SnGaBaCsTe4 (P2_1/c) by r²SCAN+rVV10 -> net magnetic moment μ 0.0 μB per atom
BiHf (P2_13) by r2SCAN meta-GGA -> average volume per atom 24 Å³/atom
V2Cu5NaS8 (P-42m), (001) face by r2SCAN meta-GGA -> VBM depth below vacuum 4.1 eV
GaLiAs4 (P2_1/c), gap: G0W0, wavelength: 589, thickness: 30 by r²SCAN+rVV10 -> computed Kane parameter E_p for the transition across the lowest direct bandgap 0.02 eV